At the DFT-LDA level, Cu₂In₂STeSe₂ in C2 shows a ΔH_mix relative to Cu₂In₂SSe₃ (C2) and Cu₂In₂STe₃ (C2) of 4.067 meV per atom.